DFT-PBE gives AlZn (P4/mmm) (remark: without LO-TO splitting) a highest zone-center phonon of 185 cm⁻¹.

PET-OMat-S (machine-learned potential) predicts that LiCu₂ (I4/mmm) (remark: without LO-TO splitting) has a highest zone-center phonon of 415 cm⁻¹.